First-principles data

crystal; symmetry; case; functional; remark; result
bare Ru(0001) surface; -; "reaction Ru(tmm)(CO)3 → Ru(tmm)(CO)2* + CO* (Ru(tmm)(CO)3 = tricarbonyl(trimethylenemethane)ruthenium) at a full inhibitor layer of trichloro(propyl)silane (bound by Si(nPr)Cl3 → SiC3H7Cl* + 2 Cl*; 1.3 per nm²), less one molecule per cell,, lateral cell area 1.57 nm², under 10 Pa of gas"; transition-state theory on optB88-vdW//r²SCAN+rVV10; "not checked against measurements; the inhibitors move aside, over an unknown barrier; the product can fall back, so it assumes a further step that takes 1 s; with estimated vibrations"; "base-10 logarithm of the per-site net rate in s⁻¹ at 150 °C, assuming no competing reactions 3.6; base-10 logarithm of the per-site net rate in s⁻¹ at 250 °C, assuming no competing reactions 3.0; base-10 logarithm of the per-site net rate in s⁻¹ at 350 °C, assuming no competing reactions 2.5"
the reaction CH3N(C)CH2CN(CH3)CH3* + O* → CH3N(C)CH2CN(CH2)CH3* + OH* on Ni(111); -; -; RPBE//rev-vdW-DF2; -; E_a relative to separately adsorbed reactants 1.24 eV
gaseous NiO(OH)⁺; -; quintet, cation of: hydroxooxonickel; ωB97M-V//ωB97X-D3(BJ); "the triplet is spin-contaminated, so the true gap may differ much; a ground state's spin is unsure"; E(triplet) − E(quintet) 0.03 eV
aqueous-phase, H2PO4⁻-mediated Si–N hydrolysis of the SiN_x cluster model Si(OH)3-NHSiH3; -; 1 M etchant, 3 more waters treated explicitly, associative channel; r²SCAN-D4/SMD//B3LYP-D4; "this method missed its lab check; the change with temperature is unreliable; ωB97M-V's Si-N barriers are far below those from measured etch rates"; "log10 k (Eyring, per bond, k in s⁻¹, 80 °C, 1 M etchant) 4.2; log10 k (Eyring, per bond, k in s⁻¹, 160 °C, 1 M etchant) 3.9"
formation of Sn(SiCl3)Cl3 from SnCl4 and SiCl2 via gas-phase insertion; -; -; ωB97M-V//ωB97X-D3(BJ); -; "transmission coefficient κ (Eckart tunneling, highest TS, 100 °C) 1; transmission coefficient κ (Eckart tunneling, highest TS, 200 °C) 1; transmission coefficient κ (Eckart tunneling, highest TS, 300 °C) 1; transmission coefficient κ (Eckart tunneling, highest TS, 400 °C) 1"
2H-MoSe2; -; Cr(Mo) defect; HSE06; "less sure for a partly filled d or f shell; this method missed its lab check"; "acceptor ionization energy (0/-1) 0.88 eV; (0/-1) level's depth below the conduction band minimum 0.53 eV"
β-Si3N4; P63/m; B on Si's site next to interstitial H, net spin 0 μB at charge 0 and 1 μB at charge -1, in a metastable form at charge 0; DD-r²SCAN; "a lower electronic state was found; one charge is never the lowest (negative U); one vibration describes it poorly; such values missed their lab check"; "Huang–Rhys factor in charge state 0, starting from the geometry of charge state -1 17; effective vibrational energy ħΩ of the charge 0 state along the 0/-1 configuration coordinate 313 meV; effective vibrational energy ħΩ of the charge -1 state along the 0/-1 configuration coordinate 64 meV"
amorphous SiO2 of low density; -; one Cl2 molecule, at one cell's lowest site, centred 3.24 Å from the nearest atom of the undisturbed glass, closest contact Cl to O 3.18 Å; r²SCAN+rVV10; "not checked against measurements; the glass is a bond-switching model"; "insertion energy (from the gas phase, negative when bound) -0.48 eV; zero-point correction to the dissolution energy 0.02 eV"
gaseous SiI⁻; -; anion of: iodosilylidyne radical; ωB97M-V//ωB97X-D3(BJ); -; multiplicity of the most stable spin state 3
InGaZnO4; P2/m; nearest-neighbor Zn(Ga)–Al(Ga) pair, Ga and Zn ordered in rows, charge 0, spin 1/2, about Cs symmetry, nucleus: O with 1 Al at 1.88 Å and 3 In at 2.23 to 2.27 Å, 2.6 Å from the atom with the most spin; r²SCAN on HSE06 geometries; in a test radical the isotropic part was over 25% off the all-electron value; "¹⁷O isotropic hyperfine coupling constant -6.29 MHz; A_dip(¹⁷O) (A∥ = A_iso + 2A_dip) -9.05 MHz"
bare Cu(111); -; "reaction Ru(tmm)(CO)3 → Ru(tmm)(CO)2* + CO* (Ru(tmm)(CO)3 = tricarbonyl(trimethylenemethane)ruthenium) at a full inhibitor layer of CF3COOH (bound by CF3COOH → C2O2F3* + ½ H2; 6.1 per nm²), 1.48 nm² cell, gas at 10 Pa"; transition-state theory on rev-vdW-DF2//r²SCAN+rVV10; "not checked against measurements; a surface atom is drawn up, over an unknown barrier; an unconfirmed saddle; the product can fall back, so it assumes a further step that takes 1 s; with estimated vibrations"; "base-10 logarithm of the per-site net rate in s⁻¹ at 150 °C, assuming no competing reactions -33.2; base-10 logarithm of the per-site net rate in s⁻¹ at 250 °C, assuming no competing reactions -29.4; base-10 logarithm of the per-site net rate in s⁻¹ at 350 °C, assuming no competing reactions -26.8"
c-In₂O₃; -; substitutional erbium impurity at the indium site, In site with C2 symmetry, neutral charge state, defect concentration 1 × 10²⁰ cm⁻³; PBEsol (partly with r²SCAN force constants) + T-matrix and Boltzmann transport; the same calculation in r2SCAN missed its lab check; "κ_lat at 300 K with the defects modeled as pure mass disorder 12.4 W m-1 K-1; phonon thermal conductivity at 300 K with defect-induced force-constant changes but no mass difference 12.7 W m-1 K-1"
borosilicate glass (Si30B8O72 model, Si:B = 15:4); -; reaction B-O + HF → B-F + H-O of one molecule with one B-O bond, at one 1.37 Å bond chosen for a low-energy saddle point, where the B under attack has 3 O neighbours and the leaving O has 1 B and 1 Si, its other bond lying at 124° to this one; r²SCAN+rVV10; "barely checked against measurements; the glass is a bond-switching model; probably about 0.2 eV too low, to judge by coupled cluster on molecules"; "transition-state energy relative to the gas-phase molecule and pristine glass 0.29 eV; energy barrier relative to the most stable pre-reaction complex at the bond 0.88 eV"
bulk solid CaF2; Fm-3m; etch reaction CaF2(s) + CH3COOH(g) → CaF(CH3COO)(g) + HF(g); ωB97M-V//r²SCAN+rVV10; only r2SCAN+rVV10 has a lab check's verdict; ΔE_rxn per atom removed (overall reaction) 4.15 eV
anatase TiO2; I41/amd; Mg on Ti's site next to interstitial H, in its lowest form at each charge; r2SCAN; not checked against measurements; "P_min (q = -1, E_F at VBM), lowest principal value of the elastic dipole tensor P_ij (P > 0 for expansion) 2.9 eV; intermediate principal value of the elastic dipole tensor (positive = expansive) for charge state -1, Fermi level at the VBM 7.5 eV; maximum eigenvalue of the elastic dipole tensor P_ij for q = -1 and E_F = E_VBM (positive = expansive) 11.8 eV"
isolated neutral Tl–Pb atom pair; -; lowest-lying state found, measured from the free-atom dissociation limit; scalar-relativistic ωB97M-V; "not checked against measurements; lacks spin-orbit coupling, which matters here"; "pair interaction energy at an interatomic distance of 1.2 Å 180.0 eV; pair interaction energy at an interatomic distance of 1.3 Å 117.7 eV; pair interaction energy at an interatomic distance of 1.4 Å 76.66 eV; pair interaction energy at an interatomic distance of 1.5 Å 50.02 eV; pair interaction energy at an interatomic distance of 1.6 Å 32.62 eV; pair interaction energy at an interatomic distance of 1.8 Å 13.59 eV"
W; Im-3m; vacancy-trapped fluorine, F coordination: 5 W, incl. E_f(vacancy), F source: F2 gas; PBEsol on rescaled r²SCAN geometries; not checked against measurements; "solution energy E_sol excluding zero-point energy 2.20 eV; solution energy including r2SCAN zero-point energy 2.20 eV"
clean TiN (100) facet; -; reaction AlHMe2 → AlMe2* + H* (AlHMe2 = hydridodimethylaluminium), lateral cell area 1.16 nm², under 10 Pa of gas; transition-state theory on optB88-vdW//r²SCAN+rVV10; "r2SCAN+rVV10 missed its lab check on sticking probabilities; with estimated vibrations"; log10(k/s⁻¹) from the adsorbed state at 250 °C -3.9
the reaction CH3CH2C(O)CHCHCHCH* → CH3CHC(O)CHCHCHCH* + H* on Ir(111); -; -; rev-vdW-DF2; this method missed its lab check; reaction barrier measured from the adsorbed reactant 0.49 eV
gas-phase ion-pair formation e⁻ + InMeCl2 → InMeCl⁺ + Cl⁻ + e⁻; -; -; CCSD(T)//ωB97X-D3(BJ); not checked against measurements; thermochemical onset at 0 K 7.37 eV
amorphous indium gallium zinc oxide with an atomic ratio of In:Ga:Zn = 2:2:1; -; "O atom (bonded to 1 In and 2 Ga; 2.58 Å from the defect) at interstitial H (charge -1; as H on metal; nearest metals In at 1.9 Å, In at 2.0 Å, Ga at 2.6 Å, Ga at 3.1 Å and In at 3.1 Å)"; HSE06 on r²SCAN geometries; "such values missed their lab check; a learned potential made the glass; usually not the lowest form at this charge"; NQCC C_Q for ¹⁷O 6.06 MHz
Si monovacancy on the Si termination of MnP-type IrSi(011); -; most stable termination, unreconstructed; PBEsol + transition-state theory with r²SCAN vibrations; "the same calculation in r2SCAN missed its lab check on pure metals' adatoms; the perfect crystal would probably distort at 0 K; the crystal distorts easily, so it may depend on the cell"; log10 D_defect (cm²/s) at 300 °C, ⊥ [100] -16.1
AlCl₂F* → AlClF* + Cl* on the Al-terminated Al₃Ti(110) surface; -; -; rev-vdW-DF2; -; "length of the breaking Al-Cl bond in the transition state 3.06 Å; imaginary frequency of the transition state (magnitude, rigid slab) 77 1/cm; net adsorbate charge at the transition state from Bader analysis -1.45 e; ZPE correction to E_a,fwd -0.01 eV"
adsorbed Al(CH3)F on Al-terminated Al3Ta(110); -; -; optB88-vdW//rev-vdW-DF2; the same calculation in rev-vdW-DF2 missed its lab check; formation energy (reference phases: Al(s), CH4(g), HF(g), H2(g)) -1.90 eV
F-terminated Si(100)-(2×1) (one F per dimer atom); -; "surface F atom (bonded to Zr of the adsorbate; 0.3 Å below the adsorbate-free surface's top heavy atom) beside reacted ZrCl4 (split into Cl3FZr (with F from the slab, on F) and Cl (on Si)), surface concentration Γ = 0.85 nm⁻²"; r²SCAN on r²SCAN+rVV10 geometries; other products may be lower; "ground-state q_Bader(F) -0.72 e; atoms-in-molecules (AIM) charge on F with the core vacancy present and its charge counted 0.00 e"
wurtzite-structure GaN with 8.33% of its cation sites occupied by La; -; (0001) film, +2% epitaxial strain, one Ga44La4N48 SQS supercell; r2SCAN; not checked against measurements; kt² 3.4 %
C; Fd-3m; Co(i) defect; r²SCAN with HSE06 band edges; "a lower state may be missing; such peaks were too low in GaN"; emission maximum assuming radiative hole capture by a center of charge -1 2.76 eV
vacant N site near the interface of Si3N4 on both polar faces of GaN; -; 1.2 Å into the amorphous Si3N4 from interface 1, the Ga face, (0001), of GaN against Si3N4, total charge +2, reaction: H in the N vacancy → the vacancy + H on a nearby anion; HISS + transition-state theory with a kT/h prefactor; "one path at one site in one model; a higher saddle may be missing; more than one step, with one saddle converged; the products have a lower arrangement; not checked against measurements"; "log10 of the backward rate constant in s⁻¹, including ZPE correction, at 125 °C -17.0; log10 of the backward rate constant in s⁻¹, including ZPE correction, at 400 °C -4.5"
CdS; P63mc; (10-10) IDB*, ε_zz = +3% (z ∥ plane normal), enthalpy at the corresponding fixed σ_zz, repeat distance 30 Å; HSE06 on r²SCAN geometries; "not checked against measurements; a shift away from the gap comes only from the repetition"; "theoretical band-gap shrinkage -0.008 eV; ΔE_VBM (E_VBM minus that of the perfect crystal) 0.006 eV; ΔE_c relative to the perfect crystal (positive = higher in energy) 0.014 eV"
iron-doped Hf0.5Zr0.5O2 in the polar Pca2_1 phase, Fe on 12.5% of cation sites with compensating V_O on 3.12% of O sites; -; relaxed lattice parameters and positions (zero stress), one Hf14Zr14Fe4O62 SQS, no configurational averaging; r²SCAN+rVV10; -; "effective number of nearest neighbors of Fe 5.1; d_mean(Fe), bond length 2.002 Å; effective number of nearest neighbors of Hf 6.5; d_mean(Hf), bond length 2.120 Å; effective number of nearest neighbors of Zr 6.5; d_mean(Zr), bond length 2.133 Å"
rutile TiO2 with 2 Sc for Ti and 1 O vacancy in 8 formula units; -; lowest arrangement found, (101) film clamped to the lattice of RuO2, space group P1, the ideal rutile cell's axes, single domain at 0 K and fixed strain; PBEsol; "the same calculation in r2SCAN+rVV10 missed its lab check; r2SCAN+rVV10 missed a lab check of how strain shifts anatase's soft mode; undoped rutile TiO2 comes out much too soft"; "P_ind normal to the film (E = 1 MV/cm, softer sense) 3.96 μC/cm²; energy stored per unit volume at a through-thickness field of 1 MV/cm of the softer polarity 1.98 J/cm³"
adsorbed SiCl3I on Si-terminated Mo3Si(110); -; -; optB88-vdW//rev-vdW-DF2; "the same calculation in rev-vdW-DF2 missed its lab check; an adsorbed state has a lower form, perhaps behind a barrier"; "adsorption energy ΔE_ads (exothermic negative) -0.79 eV; ΔE_form (ref. HCl(g), SiH4(g), HI(g), H2(g)) -3.88 eV"